Crystal, Symmetry, System, Theory, Remark, Highest Γ-point phonon frequency [1/cm]
WMoO4, P-6m2, uniaxial strain ε = +1% along [1-100], DFT (LDA), without LO-TO splitting, 742